First-principles data

| Compound | Space group | Functional | Magnetization M [μB/atom] |
|---|---|---|---|
| Li$_2$Zn$_3$O$_4$ | P$\bar{4}$m2 | PBEsol | 0.00 |
| CsAlSiO4 | C2/m | r2SCAN+rVV10 | 0.00 |